{"compound": "Li7NbO6", "space_group": "P1", "system": "temperature: 300", "method": "Boltzmann equation in r2SCAN", "mean lattice thermal conductivity in r2SCAN at 300 K [W/(m K)]": 2.96, "lattice thermal conductivity in its worst direction at 300 K by the Boltzmann equation in r2SCAN [W/(m K)]": 2.52, "ratio of the best direction's lattice thermal conductivity to the worst's at 300 K by the Boltzmann equation in r2SCAN": 1.32, "mean width of the phonons, as a share of their frequency, in r2SCAN at 300 K [%]": 5.7, "share of the lattice thermal conductivity that is tunnelling between modes at 300 K by the Boltzmann equation in r2SCAN [%]": 28.73}
{"compound": "FeSiB", "space_group": "Cmcm", "method": "r2SCAN meta-GGA", "density [g/cm³]": 5.26, "energy above competing phases [meV/atom]": 292, "cohesive energy [eV/atom]": 5.11, "states at Fermi level [per eV per atom]": 0.33}
{"compound": "Lu2Pt2O7", "space_group": "Fd-3m", "method": "r2SCANh", "remark": "without LO-TO splitting", "highest zone-center phonon frequency [cm-1]": 737}
{"compound": "Al2SnTe", "space_group": "I-42d", "method": "strained cells' levels (r2SCAN, without spin-orbit coupling)", "holes' deformation potential [eV]": 1.4}
{"compound": "RhAl2Si2", "space_group": "C2/m", "method": "r2SCAN meta-GGA", "rise of the highest Raman-active line for 1% of linear compression [cm⁻¹]": 19.8}
{"compound": "Ca2Pd6Be", "space_group": "Fm-3m", "method": "r2SCAN meta-GGA", "shear modulus [GPa]": 33, "Young's modulus [GPa]": 90}
{"compound": "Cs2MnS2", "space_group": "Ibam", "method": "r2SCAN meta-GGA", "net magnetic moment [μB/atom]": 0.00}
{"compound": "In6WO12", "space_group": "R-3", "method": "r2SCAN meta-GGA", "lattice thermal conductivity along a at 300 K by the Boltzmann equation in r2SCAN [W/(m K)]": 3.10, "lattice thermal conductivity along b at 300 K by the Boltzmann equation in r2SCAN [W/(m K)]": 3.10, "lattice thermal conductivity along c at 300 K by the Boltzmann equation in r2SCAN [W/(m K)]": 4.04, "free path beyond which half of the heat is carried at 300 K by the Boltzmann equation in r2SCAN [nm]": 39.7, "mean lattice thermal conductivity with one isotope of each element at 300 K by the Boltzmann equation in r2SCAN [W/(m K)]": 3.41, "share of the heat-carrying phonons' scattering that is by four-phonon collisions at 300 K by the Boltzmann equation in r2SCAN [%]": 6.0}
{"compound": "Ag2MgSiSe4", "space_group": "I-42m", "method": "perturbation theory (r2SCAN)", "electronic permittivity, as AMSET was given it": 6.2}
{"compound": "Sr2MnO4", "space_group": "I4/mmm", "method": "r2SCAN with the gap of HSE06, with independent particles", "film's extinction coefficient k at 248 nm": 1.12, "film's refractive index n at 248 nm": 2.25}
{"compound": "MgCd4Se5", "space_group": "I-4", "method": "r2SCAN+rVV10, from the elastic constants", "longitudinal sound speed of a polycrystal [km/s]": 3.76, "shear sound speed of a polycrystal [km/s]": 1.70, "Debye temperature from the elastic constants [K]": 186}
{"compound": "ZrCuSn2", "space_group": "P4/nmm", "system": "wavelength: 633, thickness: 10", "method": "r2SCAN, from the optical spectrum", "plasma energy of the free electrons [eV]": 4.41}
{"compound": "Cu3AsS4", "space_group": "P-43m", "method": "HSE06 hybrid DFT", "static dielectric constant": 10.2}
{"compound": "PbHf(BO3)2(0001)", "space_group": "R-3", "method": "r2SCAN meta-GGA", "surface energy [J/m2]": 0.42}
{"compound": "Hf4NbGe4", "space_group": "Pnma", "method": "r2SCAN meta-GGA", "volume [Å³/atom]": 18.1}
{"compound": "AgZn2GaSe4", "space_group": "I-42m", "method": "a thermal average over PBEsol's bands (fitted to HSE06's)", "electrons' conductivity mass on HSE06's bands [mₑ]": 0.134}
{"compound": "NdCuOTe(102)", "space_group": "P4/nmm", "method": "r2SCAN+rVV10", "surface energy [J/m2]": 0.69}
{"compound": "NaInCl3", "space_group": "P2_1", "method": "HSE06 hybrid DFT", "theoretical band gap [eV]": 3.33}
{"compound": "CaGe2O3(010)", "space_group": "Pnma", "method": "r2SCAN+rVV10", "surface energy [J/m2]": 0.18}
{"compound": "CdInPS", "space_group": "R3m", "system": "temperature: 300", "method": "GGA-PBEsol", "lattice thermal conductivity in its best direction at 300 K by the Boltzmann equation in PBEsol [W/(m K)]": 18.25, "mean lattice thermal conductivity with one isotope of each element at 300 K by the Boltzmann equation in PBEsol [W/(m K)]": 18.44, "share of the heat-carrying phonons' scattering that is by four-phonon collisions at 300 K by the Boltzmann equation in PBEsol [%]": 27.2, "free path beyond which half of the heat is carried at 300 K by the Boltzmann equation in PBEsol [nm]": 235.1, "lattice thermal conductivity along a at 300 K by the Boltzmann equation in PBEsol [W/(m K)]": 18.25, "lattice thermal conductivity along b at 300 K by the Boltzmann equation in PBEsol [W/(m K)]": 18.25}
{"compound": "Ba3Si2B6O16", "space_group": "P-1", "method": "HSE06 hybrid DFT", "theoretical band gap [eV]": 7.37}
{"compound": "SrMg2N2(20-21)", "space_group": "P-3m1", "method": "r2SCAN meta-GGA", "surface energy [J/m2]": 1.05}
{"compound": "ordered MgTe0.8S0.2", "space_group": "I-4", "system": "temperature: 600, bands: hse06, doping: 20", "method": "Boltzmann transport at a constant relaxation time (r2SCAN's bands fitted to HSE06's, with spin-orbit coupling)", "Seebeck coefficient with 10²⁰ holes per cm³ at 600 K from the bands alone [μV/K]": 301, "conductivity mass with 10²⁰ holes per cm³ at 600 K [mₑ]": 1.87, "complexity factor with 10²⁰ holes per cm³ at 600 K": 1.4, "peak power factor with holes at 600 K for 10 fs [μW/(cm K²)]": 21.4, "peak power factor with holes at 600 K for 10 fs along the best axis [μW/(cm K²)]": 22.1, "ratio of the best axis's peak power factor with holes at 600 K to the worst axis's at that doping": 1.1}
{"compound": "ordered RhSn0.5Si0.5", "space_group": "Pmmn", "method": "r2SCAN meta-GGA", "density [g/cm³]": 8.89, "energy above competing phases [meV/atom]": -16, "cohesive energy [eV/atom]": 5.38, "states at Fermi level [per eV per atom]": 0.29}
{"compound": "SrLa4ON4", "space_group": "I4/m", "method": "HSE06 hybrid DFT", "volume [Å³/atom]": 18.3}
{"compound": "NdThCo4", "space_group": "R3m", "method": "r2SCAN meta-GGA", "shear modulus [GPa]": 29, "Young's modulus [GPa]": 78}
{"compound": "ZrSnO4", "space_group": "Cmmm", "method": "r2SCAN meta-GGA", "lattice thermal conductivity along a at 300 K by the Boltzmann equation in r2SCAN [W/(m K)]": 24.21, "lattice thermal conductivity along b at 300 K by the Boltzmann equation in r2SCAN [W/(m K)]": 25.82, "lattice thermal conductivity along c at 300 K by the Boltzmann equation in r2SCAN [W/(m K)]": 39.23, "free path beyond which half of the heat is carried at 300 K by the Boltzmann equation in r2SCAN [nm]": 63.0, "mean lattice thermal conductivity with one isotope of each element at 300 K by the Boltzmann equation in r2SCAN [W/(m K)]": 30.60, "share of the heat-carrying phonons' scattering that is by four-phonon collisions at 300 K by the Boltzmann equation in r2SCAN [%]": 4.0}
{"compound": "chalcopyrite AgAlSe2", "space_group": "I-42d", "method": "HSE06 hybrid DFT", "lattice thermal conductivity along a at 300 K by the Boltzmann equation in HSE06 [W/(m K)]": 1.23, "lattice thermal conductivity along b at 300 K by the Boltzmann equation in HSE06 [W/(m K)]": 1.23, "lattice thermal conductivity along c at 300 K by the Boltzmann equation in HSE06 [W/(m K)]": 1.04, "free path beyond which half of the heat is carried at 300 K by the Boltzmann equation in HSE06 [nm]": 33.3, "mean lattice thermal conductivity with one isotope of each element at 300 K by the Boltzmann equation in HSE06 [W/(m K)]": 1.17, "share of the heat-carrying phonons' scattering that is by four-phonon collisions at 300 K by the Boltzmann equation in HSE06 [%]": 26.6}
{"compound": "MgHfO3", "space_group": "R-3", "method": "HSE06 hybrid DFT", "electronic permittivity": 3.56, "lowest optical vibration at Γ [cm⁻¹]": 131, "highest vibration at Γ, with the longitudinal shift [cm⁻¹]": 722}
{"compound": "ErNiSn", "space_group": "Pnma", "method": "r2SCAN meta-GGA", "bulk modulus [GPa]": 102}
{"compound": "CdIn2GeP4", "space_group": "I-42m", "method": "Boltzmann equation in r2SCAN+rVV10", "share of the lattice thermal conductivity that is tunnelling between modes at 300 K by the Boltzmann equation in r2SCAN [%]": 0.28, "ratio of the best direction's lattice thermal conductivity to the worst's at 300 K by the Boltzmann equation in r2SCAN": 1.05, "lattice thermal conductivity in its worst direction at 300 K by the Boltzmann equation in r2SCAN [W/(m K)]": 19.31, "mean width of the phonons, as a share of their frequency, at 300 K by the Boltzmann equation in r2SCAN [%]": 0.44, "mean lattice thermal conductivity at 300 K by the Boltzmann equation in r2SCAN [W/(m K)]": 19.92, "mean lattice thermal conductivity in r2SCAN with dispersion forces at 300 K in grains of 20 nm [W/(m K)]": 2.77}
{"compound": "ZrSeS2", "space_group": "P21/m", "method": "TASK", "theoretical band gap [eV]": 1.34}